Within r2SCAN+rVV10, Ag2BrCl (P4/mmm) is found to have a calculated band gap E_g of 1.11 eV.
Within r2SCAN+rVV10, Cd2BaSb2 (P-3m1) is found to have an atomic volume of 32.1 Å^3/atom.